Simulation summary

At the HSEsol level, europium substituting for lanthanum (site 1 of 2) in α-W2La2O9 (1 of 4 replaced) (remark: doubtful) shows a calculated widest gap near the Fermi level of 2.295 eV.